Simulation summary

the B2NP (11-20) surface [R3m, rhombohedral] (5.8 Å film) was studied in DFT (PBE), where its E_vac − E_VBM equals 5.38 eV.